Computed values

AuAs$_3$O$_8$ (C2/m); SevenNet-0 (machine-learned potential); lowest ω$_{opt}$(Γ) (< 0 if imaginary): 34.03 cm⁻¹
Nb$_5$Pt (C2/m); DFT-HSE06; lowest ω$_{opt}$(Γ) (< 0 if imaginary): 108.0 cm⁻¹